Calculated properties

With PBE, we obtain for DyMnAl4 (space group Pmma) an atomic volume of 17.7 Å³/atom.